Computed values

rock-salt CaS (space group Fm-3m), (001) surface, 14.1 Å film
functional: PW91
conduction band minimum below the vacuum level: 2.43 eV

vacancy-ordered double perovskite Cs2PbCl6 (space group Fm-3m), (110) surface, 11.5 Å film
functional: GGA-PBE
conduction band minimum below the vacuum level: 5.89 eV

GaAlN2 (space group Pmn21), (100) surface, 4.7 Å film
functional: DFT-LDA
conduction band minimum below the vacuum level: 4.12 eV

Mo₃SeS₂Te₃, 2D form
functional: HSE
remark: doubtful
conduction band minimum below the vacuum level: 3.89 eV

indium monoarsenide (InAs), (110) thin film, film thickness ~11 Å
functional: GGA-PBE
conduction band minimum below the vacuum level: 3.97 eV

Al2TeSe, sheet
functional: r²SCAN
remark: doubtful
conduction band minimum below the vacuum level: 3.58 eV

orthorhombic Pb₃HgSeTe₃ (space group Amm2), (010) surface, 18.2 Å thick film
functional: GGA-PBE
conduction band minimum below the vacuum level: 3.84 eV

tetragonal KLaHf₂O₆ (space group I4̄2m), (100) surface, 5.7 Å thick film
functional: r2SCAN+D3(BJ)
conduction band minimum below the vacuum level: 1.32 eV